Computed values

cubic AgNiSc2 (Fm-3m) by DFT-r2SCAN => interband contribution to ε2 at 0.5 eV 38, interband contribution to ε2 at 0.75 eV 16, interband contribution to ε2 at 1 eV 7.0, interband contribution to ε2 at 1.25 eV 4.1, interband contribution to ε2 at 1.5 eV 5.3, interband contribution to ε2 at 2 eV 9.8
orthorhombic Ag2AuLa3 (Cmmm) by DFT-r2SCAN => 5d orbital population per Au atom (occupied states) 9.5, occupied Au 5d band center relative to the Fermi level -4.93 eV